DFT results

Calculations on a Si atom (bonded to 3 C at 1.89 to 1.95 Å and 1 Si at 2.46 Å; 1.8 Å from the defect's centre; 6.7 Å into the 4H-SiC from the interface) at a C vacancy (charge -2; 6.9 Å into the 4H-SiC from the interface) in a stack of 4H-SiC(11$\bar{2}$0)/SiO$_{2}$ interface structure with PBEsol ΔSCF on HSE06 geometries (remark: atoms' shifts narrowly missed their lab check; one small model of the interface; the frozen core made Si's shifts 12% too large in test molecules) yield a Si 2p chemical shift relative to the same atom in the absence of the defect of -1.55 eV, a Si 2p core-level shift in the initial-state approximation, with respect to the same atom in the absence of the defect of -1.18 eV and a final-state contribution to the Si 2p core-level shift relative to the same atom without the defect of -0.37 eV.

With PBEsol ΔSCF on HSE06 geometries, we obtain for a Si atom (bonded to 1 S at 2.05 Å and 3 Si at 2.30 to 2.41 Å; bonded to the added S; 0.7 Å into the Si from the interface) at a Si dangling bond (backed by three Si, a model of the Pb1 centre) with added S (charge -1; at the interface) in a stack of SiO2 on Si(001) (remark: atoms' shifts narrowly missed their lab check; one small model of the interface; the frozen core made Si's shifts 12% too large in test molecules) a Si 2p chemical shift relative to the same atom in the absence of the defect of -0.57 eV, a Si 2p core-level shift in the initial-state approximation, with respect to the same atom in the absence of the defect of -0.48 eV and a final-state contribution to the Si 2p core-level shift relative to the same atom without the defect of -0.09 eV.

With PBEsol ΔSCF on r²SCAN geometries, we obtain for N on C's site next to S on C's site in 4H-SiC in P63mc (4H polytype, charge +1, on the C site with 4 Si at 1.88 to 1.90 Å and the C site with 4 Si at 1.89 Å, atom: Si with 2 C at 1.85 to 1.86 Å, 1 N at 1.87 Å, 3 Si at 2.40 to 2.58 Å and 1 S at 2.48 Å, 1.9 Å from the defect) (remark: such values missed their lab check; the frozen core may make Si's shifts 10 to 20% too large) a Si 2p binding energy shift with respect to the corresponding site in the pristine bulk of 0.10 eV and a Si 2p core-level shift with respect to the site-averaged pristine bulk value of 0.08 eV.

With HSE06 ΔSCF, we obtain for a Si atom (bonded to 4 O at 1.59 to 1.65 Å; 1.7 Å from the defect's centre; 0.3 Å into the amorphous SiO2 from the interface) at an O vacancy (charge +2; 1.9 Å into the amorphous SiO2 from the interface) in a stack of orthorhombic-phase (100) Hf$_{0.5}$Zr$_{0.5}$O$_{2}$ on top of a-SiO$_{2}$ (remark: atoms' shifts narrowly missed their lab check; one small model of the interface; the alloy is an ordered stand-in; includes a wider rearrangement of the stack; atoms move off their sites; the defect has rebonded away from its first site; the frozen core made Si's shifts 12% too large in test molecules) a Si 2p chemical shift relative to the same atom in the absence of the defect of -0.35 eV.